Calculated properties

r2SCAN gives Hg-1223 (Hg-1223) a modulus of rigidity of 39.1 GPa, a modulus of elasticity of 103 GPa, a Poisson's ratio ν of 0.32, a calculated density of 6.11 g cm⁻³, a bulk modulus B of 91.7 GPa and an A^U of 3.6. Experimentally, Ba2Ca2Cu3HgO8 (Hg-1223, P4/mmm) has a bulk modulus of 92.6 GPa (optimally doped).

r2SCAN predicts that monoclinic potassium thallium beryllium fluoride KTlBe2F8 (C2/m) has a hole effective mass m_h* at 15° to the [10−1] axis of 7.0 m_e and a b-axis hole mass m_h,b of 7.7 m_e.

r2SCAN+rVV10 gives Y4RhTeSe2 (P2/m) a principal EFG component V_zz at the Rh site of -7.43 ×10²¹ V/m², an asymmetry parameter of the electric field gradient at Rh of 0.32, a principal EFG component V_zz at the Te site of 3.60 ×10²¹ V/m² and an asymmetry parameter of the electric field gradient at Te of 0.21.

r2SCAN predicts that orthorhombic strontium lanthanum palladium germanide SrLa2Pd4Ge4 (Immm) has a C44 of 26.9 GPa, a C55 of 34.1 GPa and a C66 of 26.3 GPa.

r2SCAN predicts that orthorhombic Pd-Ni-Ga compound Pd2NiGa (Fmmm) has a shortest Ni–Ga distance of 2.48 Å and a shortest Pd–Ga distance of 2.60 Å.

HSE06 gives monoclinic Cs-Rb-Cd-Pb compound CsRb3Cd2Pb2 (Pm) a theoretical smallest direct gap of 0.54 eV, a theoretical electronic band gap E_g with SOC included of 0.35 eV and a theoretical SOC-corrected minimum direct gap of 0.61 eV.

r2SCAN gives orthorhombic calcium iron silicide CaFe5Si3 (Cmcm) a mean Ca Bader volume of 13.5 Å^3, a mean Fe Bader volume of 13.0 Å^3 and a mean Si Bader volume of 17.6 Å^3.

r2SCAN predicts that orthorhombic lanthanum iridium germanide La4Ir3Ge (Pmm2) has a theoretical electronic band gap E_g with SOC included of 0.00 eV.

r2SCAN+U predicts that triclinic Li6FeV3(PO4)6 (P1) has an average Li Bader charge of 0.92 e, an average Fe Bader charge of 2.06 e, an average V Bader charge of 2.07 e, an average P Bader charge of 3.89 e and an average O Bader charge of -1.55 e.

r2SCAN shifted to the HSE06 gap gives monoclinic Zn3(AsO4)2 (zinc arsenate) (P21/c) a refractive index at 5° from [001] at a wavelength of 589 nm of 1.80, a refractive index at 589 nm nearly parallel to a* of 1.82 and a n_b(589 nm) of 1.82.

r2SCAN gives trigonal Sr-Pt-Zn compound Sr2PtZn6 (P-3m1) a strontium 4d density of states at the Fermi energy per eV per strontium atom of 0.61, a platinum 5d density of states at the Fermi energy per eV per platinum atom of 0.18 and a zinc 3d density of states at the Fermi energy per eV per zinc atom of 0.007.

r2SCAN gives orthorhombic strontium chromium nitride Sr4CrN4 (Pnma) an energy above the hull (EAH) of 78 meV atom⁻¹, an atomization energy per atom of 4.21 eV atom⁻¹ and a calculated density of 4.29 g cm⁻³.

r2SCAN gives Hf8Rh2O (C2/m) a Hf 5d orbital occupancy per atom of 2.9, a normalized first moment of the occupied Hf 5d projected density of states about E_F of -1.90 eV, a Rh 4d orbital occupancy per atom of 8.3, a normalized first moment of the occupied Rh 4d projected density of states about E_F of -3.34 eV, an O 2p orbital occupancy per atom of 4.8 and a normalized first moment of the occupied O 2p projected density of states about E_F of -7.25 eV.

r2SCAN+U gives orthorhombic YCrGeO5 (Pbam) a m*_h,∥c of 8.3 m_e, a b-axis hole mass m_h,b of 8.8 m_e and a hole eff. mass (a direction) of 17 m_e.

r2SCAN+rVV10 gives monoclinic Hg2AsCl2 (C2/m) a Hg 5d orbital occupancy per atom of 9.9, a centre of gravity of the occupied Hg 5d states with respect to the top of the valence band of -5.94 eV, an As 4s orbital occupancy per atom of 1.7, a centre of gravity of the occupied As 4s states with respect to the top of the valence band of -10.85 eV, an As 4p orbital occupancy per atom of 3.8 and a centre of gravity of the occupied As 4p states with respect to the top of the valence band of -2.87 eV.

r2SCAN gives tetragonal Zr-Pt-Zn compound ZrPt9Zn2 (P4/mmm) a mean Zr Bader volume of 11.2 Å^3, a mean Pt Bader volume of 16.9 Å^3 and a mean Zn Bader volume of 9.9 Å^3.

r2SCAN+rVV10 gives hexagonal Sr-Cu-Bi compound SrCuBi (P-6m2) a shortest Cu–Bi distance of 2.63 Å and a shortest Sr–Cu distance of 3.49 Å.

r2SCAN gives monoclinic gallium iridium oxide GaIrO4 (P21/c) a cell volume per atom of 10.3 Å³/atom.

HSE06 predicts that Cu5MnF12 (C2/m) has a theoretical E_gap of 2.05 eV.

HSE06 predicts that orthorhombic mercury cadmium sulfide HgCdS2 (Pnma) has a theoretical smallest direct gap of 0.90 eV, a theoretical electronic band gap E_g with SOC included of 0.90 eV and a theoretical SOC-corrected minimum direct gap of 0.90 eV.

r2SCAN+U predicts that triclinic NiMn2O4 (nickel manganite) (P1) has an average Ni Bader charge of 1.32 e, an average Mn Bader charge of 1.78 e and an average O Bader charge of -1.22 e.

r2SCAN predicts that hexagonal Mg-Ru-Zn-Sn compound Mg3Ru2ZnSn3 (P-62m) has a shortest Mg–Zn distance of 2.66 Å, a shortest Mg–Ru distance of 2.71 Å and a shortest Ru–Sn distance of 2.85 Å.

r2SCAN gives tetragonal lithium silver titanium sulfide Li2Ag2TiS4 (I-42m) a cell volume per atom of 21.1 Å³/atom.

r2SCAN gives the 99Ru Mössbauer effect in orthorhombic Hf-Ta-Ru compound HfTa5Ru6 (Cmmm) an average isomer shift relative to Ru metal of -0.01 mm/s.

r2SCAN+rVV10 gives monoclinic La4BiAs2Se (P2/m) an average La Bader charge of 1.62 e, an average Bi Bader charge of -1.54 e, an average As Bader charge of -1.76 e and an average Se Bader charge of -1.42 e.

r2SCAN predicts that monoclinic AgPO3 (silver metaphosphate) (P21/c) has a modulus of rigidity of 14.7 GPa, a modulus of elasticity of 36.7 GPa, a Poisson's ratio ν of 0.25, a calculated density of 4.69 g cm⁻³, a bulk modulus B of 23.4 GPa and an A^U of 1.6.

r2SCAN+rVV10 gives PdPtBi4 (P4/mmm) an unscreened Drude plasma energy of 5.64 eV, a lowest bare plasma energy over all polarisations of 5.51 eV, a lowest plasmon energy of 14.34 eV, a plasmonic figure of merit −ε′/ε″ at 633 nm of 0.17, a fraction of incident sunlight absorbed by an opaque specimen of 32 % and a T_lum (film thickness 10 nm) of 23 %.

r2SCAN predicts that monoclinic Mg-Ir-Pt compound Mg8IrPt2 (C2/m) has a hyperbolic bandwidth of 0.00 eV and an average interband ε₂ between 800 and 2500 nm of 38.

r2SCAN gives orthorhombic magnesium platinum silicide Mg3Pt2Si2 (Pbcm) an average Mg Bader charge of 1.62 e, an average Pt Bader charge of -2.54 e and an average Si Bader charge of 0.12 e.

HSE06 predicts that triclinic CoOs(NH3)6(SCN)6 (P-1) has a theoretical smallest direct gap of 1.49 eV.

r2SCAN+rVV10 gives monoclinic C17H16O (P21) a principal EFG component V_zz at the O site of 17.3 ×10²¹ V/m², an asymmetry parameter of the electric field gradient at O of 0.72, an absolute value of the nuclear quadrupole coupling constant of oxygen of 10.7 MHz and a highest-frequency O NQR line of 2.97 MHz.

r2SCAN gives orthorhombic V-Mo-Cr compound V6Mo5Cr (Cmmm) a cell volume per atom of 14.1 Å³/atom.